DFT results

Calculations on the reaction Mo(C6H6)(CO)3* → Mo(cyclo[CCHCHCHCHCH])(CO)3* + H* on Mo(110) with rev-vdW-DF2 (remark: this method missed its lab check; it probably has a faster way to split) yield an E<sub>a</sub> from the adsorbed reactant of 1.15 eV and a transition-state energy relative to the gas-phase reactant of -4.17 eV. With RPBE//rev-vdW-DF2, we obtain for the dissociation of adsorbed CH<sub>3</sub>NH<sub>2</sub> into adsorbed CH<sub>2</sub>NH<sub>2</sub> and H on Ni/Si-terminated NiSi(010) (b < a < c setting) an E<sub>a</sub> from the adsorbed reactant of 1.52 eV and a transition-state energy relative to the gas-phase reactant of 0.77 eV.